First-principles data

compound & space group & theory & magnetic moment [μB/atom] \\
\hline
Ti$_{2}$Si$_{2}$O$_{7}$ & C2/m & r²SCAN & 0.00 \\
V$_{5}$Te$_{8}$ & C2/m & r²SCAN & 0.71 \\
LaY$_{2}$Pt & Pnma & r²SCAN & 0.20 \\
Rb$_{2}$HgSnS$_{4}$ & I-42m & r2SCAN+rVV10 & 0.00 \\
L10 TiGa & - & r²SCAN & 0.00 \\
BaIn2Te2S2 & F222 & r2SCAN+rVV10 & 0.00 \\
2H-molybdenum disulfide & P6$_{3}$/mmc & r2SCAN+rVV10 & 0.00 \\
IrAg8 & I4/mmm & r²SCAN & 0.00 \\